1. tetragonal dititanium nitride (Ti2N) (P42/mnm, #136), migration of the sulfur interstitial, at rest S takes a site of N and pushes that atom out: DFT-r2SCAN (remark: not checked against measurements; the lowest interstitial has a host atom off its site, which may take a high barrier to reach; in the undisturbed crystal it would dissolve less, bind to vacancies more strongly and perhaps move faster; reaching this path from the most stable site may cost more) diffusion barrier along [001] without ZPE correction 0.67 eV, zero-point-corrected activation energy for migration in the [001] direction 0.65 eV
2. tetragonal tantalum (Ta) (P42/mnm, #136), migration of the helium interstitial: RPBE on rescaled r2SCAN geometries (remark: not checked against measurements) diffusion barrier along [001] without ZPE correction 0.49 eV, activation energy for migration parallel to [001] including r2SCAN zero-point energy 0.47 eV
3. MoSi2 (I4/mmm), P migration by the interstitial mechanism, on the way P takes a site of Si and pushes that atom out: DFT-r2SCAN (remark: not checked against measurements) diffusion barrier along [001] without ZPE correction 1.28 eV, zero-point-corrected activation energy for migration in the [001] direction 1.26 eV
4. tetragonal iridium oxide (IrO2) (P42/mnm, #136), migration of the boron interstitial: RPBE on rescaled r2SCAN geometries (remark: not checked against measurements) diffusion barrier along [001] without ZPE correction 1.40 eV, activation energy for migration parallel to [001] including r2SCAN zero-point energy 1.37 eV
5. MoP (P-6m2), Cl migration by the interstitial mechanism, on the way Cl takes a site of P and pushes that atom out: RPBE on rescaled r2SCAN geometries (remark: not checked against measurements; the small cell strains the saddle, raising its energy; reaching this path from the most stable site may cost more) diffusion barrier along [001] without ZPE correction 2.46 eV, activation energy for migration parallel to [001] including r2SCAN zero-point energy 2.43 eV